First-principles data

r2SCAN gives self-trapped holes (a peroxide at charge +2) in amorphous InGaZnO4 (mean over sites at the top of the valence band) (remark: a learned potential made the glass; not checked against measurements, and a related check on crystals missed) an E$_{CBM}$ - E(2+/0) of 1.50 eV and an E(2+/0) - E$_{VBM}$ of -0.13 eV.